{"formula": "HfO2(-111) (monoclinic, clean surface)", "case": "one impact of a neutral 25 eV H atom, incident along the normal, aimed at a point 0.1 Å from the highest Hf atom, on a line that passes 1.69 Å from O at the top and 0.10 Å from Hf 0.9 Å below the top, slab at 0 K, at the moment of the greatest force on the projectile", "xc": "r²SCAN+rVV10 on r²SCAN geometries", "remark": "not checked against measurements; one trajectory, not a mean", "potential energy change ΔE_pot from the resting slab and far-off projectile [eV]": 24.37}
{"formula": "clean (0001)-oriented ruthenium surface", "case": "one impact of a neutral 25 eV Cl atom, incident along the normal, aimed at a point 0.1 Å from the highest Ru atom, on a line that passes 0.10 Å from Ru at the top and 1.48 Å from Ru 2.0 Å below the top, slab at 0 K, at the moment of the greatest force on the projectile", "xc": "r²SCAN+rVV10 on r²SCAN geometries", "remark": "not checked against measurements; one trajectory, not a mean", "potential energy change ΔE_pot from the resting slab and far-off projectile [eV]": 18.23}
{"formula": "graphite (0001)", "case": "one impact of a neutral 30 eV Ar atom, incident along the normal, aimed at a point 0.1 Å from the highest C atom, on a line that passes 0.10 Å from C at the top and 1.36 Å from C at the top, slab at 0 K, at the moment of the greatest force on the projectile", "xc": "r2SCAN", "remark": "not checked against measurements; one trajectory, not a mean", "potential energy change ΔE_pot from the resting slab and far-off projectile [eV]": 15.48}
{"formula": "clean (100)-oriented tungsten surface", "case": "one impact of a neutral 25 eV He atom, incident along the normal, on a line that passes 0.46 Å from W at the top and 1.80 Å from W 1.5 Å below the top, slab at 0 K, at the moment of the greatest force on the projectile", "xc": "PBEsol on r²SCAN geometries", "remark": "not checked against measurements; one trajectory, not a mean", "potential energy change ΔE_pot from the resting slab and far-off projectile [eV]": 20.02}
{"formula": "bare Pt(111)", "case": "one impact of a neutral 6.8 eV Xe atom, incident at 30° from the normal, on a line that passes 1.00 Å from Pt at the top and 1.90 Å from Pt at the top, slab at 0 K, at the moment of the greatest force on the projectile", "xc": "r2SCAN", "remark": "not checked against measurements; one trajectory, not a mean", "potential energy change ΔE_pot from the resting slab and far-off projectile [eV]": 3.84}
{"formula": "rearranged form of amorphous SiO2 with F", "case": "one impact of a neutral 25 eV Cl atom, incident along the normal, on a line that passes 0.56 Å from F 1.4 Å below the top and 0.92 Å from Si 2.3 Å below the top, slab at 0 K, at the moment of the greatest force on the projectile", "xc": "r²SCAN+rVV10 on r²SCAN geometries", "remark": "not checked against measurements; one trajectory, not a mean; a learned potential made the glass", "potential energy change ΔE_pot from the resting slab and far-off projectile [eV]": 8.49}
{"formula": "clean (111)-oriented copper surface", "case": "one impact of a neutral 15 eV Ar atom, incident along the normal, on a line that passes 0.71 Å from Cu at the top and 1.90 Å from Cu at the top, slab at 0 K, at the moment of the greatest force on the projectile", "xc": "PBEsol on r²SCAN geometries", "remark": "not checked against measurements; one trajectory, not a mean", "potential energy change ΔE_pot from the resting slab and far-off projectile [eV]": 8.43}
{"formula": "single MoS2 sheet", "case": "one impact of a neutral 15 eV Ar atom, incident along the normal, aimed at a point 0.1 Å from the middle of the widest gap between the top atoms, on a line that passes 1.73 Å from S at the top and 1.87 Å from S at the top, slab at 0 K, at the moment of the greatest force on the projectile", "xc": "PBEsol on r²SCAN geometries", "remark": "not checked against measurements; one trajectory, not a mean", "potential energy change ΔE_pot from the resting slab and far-off projectile [eV]": 7.56}
{"formula": "bare Si(100), with buckled dimers (p(2×2))", "case": "one impact of a neutral 35 eV Ar atom, incident along the normal, aimed at a point 0.1 Å from the highest Si atom, on a line that passes 0.10 Å from Si at the top and 1.82 Å from Si 1.4 Å below the top, slab at 0 K, at the moment of the greatest force on the projectile", "xc": "RPBE on r²SCAN geometries", "remark": "not checked against measurements; one trajectory, not a mean", "potential energy change ΔE_pot from the resting slab and far-off projectile [eV]": 14.29}
{"formula": "bare Mo(110)", "case": "one impact of a neutral 25 eV Cl atom, incident along the normal, on a line that passes 0.87 Å from Mo at the top and 0.84 Å from Mo 2.1 Å below the top, slab at 0 K, at the moment of the greatest force on the projectile", "xc": "RPBE on r²SCAN geometries", "remark": "not checked against measurements; one trajectory, not a mean", "potential energy change ΔE_pot from the resting slab and far-off projectile [eV]": 12.09}